Simulation summary

α-quartz GeO2 (P3121), interstitial H next to interstitial H, charge 0, C2 symmetry by PBEsol at r2SCAN's lattice → bond length H-H (at the defect) 0.760 Å